ScYAl2N4 (P2/m) by r²SCAN => electron effective mass 0.37 mₑ